First-principles data

[r²SCAN+rVV10] NiAl(110) on a cubic La2O3(110) substrate (remark: this method failed a lab check: work of separation): W_sep = 1.47 J/m²